DFT results

Calculations on the reaction EtOH → OEt* + H* (by O-H scission, opening one of the surface's Si-O bonds; EtOH = ethanol) on a-SiO₂ with a surface OH coverage of 4.1 per nm² (10 Pa gas pressure, 1.45 nm² cell) with transition-state theory on ωB97M-V//r²SCAN+rVV10 (remark: r2SCAN+rVV10 missed its lab check on sticking probabilities; a lower path may exist; one patch of a glass that a learned potential made; the product can fall back, so it assumes a further step that takes 1 s; the slab has a lower form; with estimated vibrations) yield a log10 of the net turnover frequency in s⁻¹ at 150 °C, neglecting competing reactions of -5.2, a log10 of the net turnover frequency in s⁻¹ at 250 °C, neglecting competing reactions of -5.2, a log10 of the net turnover frequency in s⁻¹ at 350 °C, neglecting competing reactions of -6.4 and a log10 of the net turnover frequency in s⁻¹ at 450 °C, neglecting competing reactions of -7.3.